Simulation summary

Crystal; System; Functional; Remark; Result
Al vacancy near the interface of a SiO2 layer on the polar faces of Al0.25Ga0.75N; 1.4 Å into the Al0.25Ga0.75N from interface 2, the N face, (000-1), of Al0.25Ga0.75N against SiO2, at a site bonded to 4 N; HSE06 hybrid DFT; "one site in one model; the defect moves or rebonds away from this site; this method missed its lab check"; A_iso(14N) of the atom with the highest spin population, q = +4 30.6 MHz
N dangling bond backed by three Ga, with the N replaced by S, near the Si3N4/polar GaN interfaces; 1.0 Å into the GaN from interface 2, the N face, (000-1), of GaN against Si3N4; HSE06 hybrid DFT; "one site in one model; this method missed its lab check"; A_iso(14N) of the atom with the highest spin population, q = +1 42.6 MHz
N_O near the Al2O3/Al0.25Ga0.75N(0001) interface; 1.0 Å into the amorphous Al2O3 from interface 1, the Ga face, (0001), of Al0.25Ga0.75N against Al2O3, at a site bonded to 2 Al + 1 Ga; HSE06 hybrid DFT; "one site in one model; this method missed its lab check"; A_iso(14N) of the atom with the highest spin population, q = 0 30.2 MHz
V_O + N near the interface of m-HfO2(001) on amorphous SiO2; 5.9 Å into the monoclinic HfO2 from interface 1; HSE06 hybrid DFT; "one site in one model; this method missed its lab check"; A_iso(14N) of the atom with the highest spin population, q = +4 35.1 MHz